vdW-DF-cx gives BaPtO3 (space group C2/m) a heat of formation of -1.8 eV per atom.
PBEsol predicts that lanthanum cobalt carbide (LaCoC₂) (space group Cc) has a heat of formation of -0.3 eV per atom.
OFR2 predicts that zirconium gallium silicide (Zr₄GaSi) (space group I422) has a heat of formation of -0.7 eV per atom.
HSE06 predicts that NiSe₅SF₂ (space group P1) (remark: doubtful: it includes the strain energy of another functional's geometry) has a heat of formation of -0.5 eV per atom.
TM gives Sc₅CN₄ (space group I4/m) (remark: doubtful: it includes the strain energy of another functional's geometry) a heat of formation of -1.6 eV per atom.
MACE-MPA-0 (machine-learned potential) predicts that magnesium cadmium zinc telluride (Mg₂CdZnTe₄) (space group Cm) has a heat of formation of -0.7 eV per atom.
HSE06+D3(BJ) gives a sheet of MgSn7O8 (space group Amm2) (1 layer) (remark: doubtful: it includes the strain energy of another functional's geometry) a heat of formation of -1.3 eV per atom.
r2SCAN predicts that the Hf-Al-Pb compound Hf₅AlPb₂ (space group I4/mcm) has a heat of formation of -0.3 eV per atom.